formula & symmetry & system & functional & remark & substitution energy [eV] \\
\hline
Zn$_{4}$Cd$_{3}$O$_{7}$ & Cm, monoclinic & Mg$_{\mathrm{Zn}}$ (site 1 of 4), 1 out of 12 & DFT (r2SCAN) & - & -2.44 \\
AgCo$_{3}$ & P-6m2, hexagonal & Mg$_{\mathrm{Ag}}$, 1 out of 9 & DFT (r2SCAN) & doubtful: the cells may differ in a second way, such as a distortion that only some of them made, so their differences needn't come from the stated change & -0.92 \\
Co$_{3}$Ru$_{3}$Mo$_{2}$ & P-6m2, hexagonal & Mn$_{\mathrm{Mo}}$ (site 2 of 2), 1 out of 6 & DFT-PBEsol & - & 0.53 \\
PtZrS$_{3}$Se & P3m1, trigonal & Sb$_{\mathrm{S}}$ (site 3 of 3), 1 out of 12 & r²SCAN+D3(BJ) & - & 3.09 \\
CaLi$_{2}$Ge & Fm-3m, cubic & Zn$_{\mathrm{Li}}$, 1 out of 32 & SevenNet-0 (machine-learned potential) & - & 0.17 \\
Cu$_{3}$Ag$_{5}$ & Pmm2, orthorhombic & In$_{\mathrm{Ag}}$ (next to 7 Ag and 6 Cu), 1 out of 20 & SG4 & doubtful: it includes the strain energy of another functional's geometry & -0.32 \\
WMo2Al & P42/mmc & Mn substituting for W, 1 in 8 & DFT (r2SCAN) & doubtful: a missing or small moment may come from starting with too little spin, or none & 0.71 \\
Pd$_{4}$HfSc$_{3}$ & R-3m, rhombohedral & Nb$_{\mathrm{Hf}}$, 1 out of 4 & rev-vdW-DF2 & doubtful: it includes the strain energy of another functional's geometry & 1.60 \\
ZnLa$_{2}$O$_{4}$ & P-1, triclinic & Se$_{\mathrm{O}}$ (site 4 of 4), 1 out of 16 & DFT (r2SCAN) & - & 2.05 \\
ZnPtSr & P6$_{3}$/mmc, hexagonal & In$_{\mathrm{Zn}}$, 1 out of 8 & PET-MAD-S 1.6 (machine-learned potential) & - & 0.15 \\
ZnTe & F-43m, cubic & Pt$_{\mathrm{Zn}}$, 1 out of 16 & DFT-PBEsol & doubtful & 1.85 \\
Ga$_{6}$P$_{5}$As & P-4m2, tetragonal & Se$_{\mathrm{P}}$ (site 3 of 3), 1 out of 20 & hybrid DFT (HSE06) & doubtful: it includes the strain energy of another functional's geometry & 1.02 \\
zinc-blende ZnS & F-43m, cubic & Mo$_{\mathrm{Zn}}$, 1 out of 16 & DFT (r2SCAN) & - & 3.58 \\
PtCa$_{2}$Si & R3m, rhombohedral & Au$_{\mathrm{Pt}}$, 1 out of 7 & DFT (r2SCAN) & doubtful & 0.96 \\
monoclinic As$_{2}$Se$_{3}$ & - & Pb$_{\mathrm{As}}$ (site 2 of 2), 1 out of 16 & DFT (LDA) & doubtful: it relaxed to a cell whose proportions differ from the given one's by over 8% & -0.18 \\
ZnMgSeTe & R3m, rhombohedral & P$_{\mathrm{Se}}$, 1 out of 16 & PBEsol+D3(BJ) & doubtful: it includes the strain energy of another functional's geometry & 2.50 \\
Co$_{3}$Ru$_{3}$Ta$_{2}$ & P-4m2, tetragonal & Fe$_{\mathrm{Co}}$ (next to 4 Co, 4 Ru and 4 Ta), 1 out of 12 & DFT (r2SCAN) & - & -0.83 \\
HfZn3Ga3 & R-3m & Cd substituting for Ga, 1 in 12 & DFT-PBEsol & - & 0.83 \\
Pt2CuAl & P4/mmm & Ag substituting for Al, 1 in 8 & PET-OMat-S (machine-learned potential) & - & 2.41 \\
HfSc$_{3}$C$_{2}$S$_{2}$ & P3m1, trigonal & Te$_{\mathrm{S}}$ (next to 3 Hf and 3 Sc), 1 out of 8 & DFT (r2SCAN) & - & 2.90 \\
Ag3PSe4 & Pmn21 & Ni substituting for P, 1 in 4 & DFT (r2SCAN) & - & 1.21 \\
SnGe4 & I41/a & In substituting for Sn, 1 in 6 & OFR2 & doubtful: it includes the strain energy of another functional's geometry & 0.30 \\
CrMoNb$_{6}$ & I4/mmm, tetragonal & Sb$_{\mathrm{Cr}}$, 1 out of 4 & PET-OMat-S (machine-learned potential) & - & -0.30 \\
RuTiP & P31m, trigonal & Te$_{\mathrm{P}}$ (next to 6 Ru and 3 Ti), 1 out of 9 & DFT-PBEsol & - & 3.00 \\